First-principles data

1. N_Si close to the SiO2–Si(001) interface, depth 1.4 Å in Si (interface 2), site coordinated by 4 Si: DFT-r2SCAN (remark: one site in one model; the same calculation in HSE06 missed its lab check) 0/-1 trap level above the silicon valence band edge 0.72 eV